DFT results

Crystal	Symmetry	Case	Functional	Result	measured
PtNiSi2	P4mm	neutral Pt vacancy, calculated in a cell of 32 atoms	PBEsol	electronic density of states near the Fermi level (within about 0.4 eV) 0.282 states/eV per atom	-
bronze-phase titanium dioxide(110) surface	-	7.2-Å-thick slab	PBE	E_vac − E_CBM 4.47 eV	TiO2 (phase not stated): electron affinity = 4.8 eV (single crystal, (110) face, derived from measured work function minus bulk Fermi level depth, UPS and conductivity)